compound	space group	case	theory	remark	result
reaction SiH3Cl* → SiH3* + Cl* on Si-terminated MnP-type RhSi(011) (axes b < a < c) precovered with 8.8 Cl per nm²	-	1.58 nm² cell	optB88-vdW//rev-vdW-DF2	the same calculation in rev-vdW-DF2 missed its lab check on clean surfaces' barriers; it binds differently on the clean surface; the clean surface's value is doubtful	change in transition-state energy from the clean surface, with both energies relative to the gas 1.78 eV
α-Al2O3	R-3c	N on O's site next to interstitial Cu, charge +2, spin 1, about C1 symmetry, nucleus: O with 1 Cu at 1.93 Å and 4 Al at 1.93 to 2.09 Å, 1.93 Å from the atom with the most spin, mean of 2 alike	r2SCAN on HSE06 geometries	-	Voronoi atomic spin population ρ 0.149 electrons
HF attack on a Sc(OH)F(H$_2$O)-NHSc(OH)$_2$(H$_2$O) cluster representing ScN with Sc–N bond rupture in aqueous medium	-	3 further explicit waters, etchant at 1 mol/L, a path on which the metal first binds the new group	LC-ωPBE-D3(BJ)/SMD//B3LYP-D4	this method missed its lab check; includes the metal's uptake of water; the metal may hold too few waters; forms with a further bridge, which can be much lower, were left out	ΔG(separated reactants → reactant complex) at 25 °C -94.0 kJ/mol; relative Gibbs energy of TS1 (Sc-F formation, 25 °C, separated reactants taken as zero) -68.9 kJ/mol; Gibbs free energy change from the separated reactants to the bond-intact intermediate bearing a new non-water ligand on the metal center at 25 °C -119.4 kJ/mol; ΔG‡ of the second TS (Sc–N scission with H transfer, 25 °C) measured from the separated reactants -76.7 kJ/mol; ΔG of the product complex vs. separated reactants (25 °C) -183.5 kJ/mol
BCl3 adsorbed on fluorinated bixbyite In2O3(111), with 10.1 F per nm²	-	coverage 0.56 per nm², intact	r2SCAN+rVV10	one of several forms of this termination; a bond of the surface opens	Bader charge on the adsorbate (net, positive for electron loss) 0.18 e; adsorption-induced vacuum level shift 0.07 eV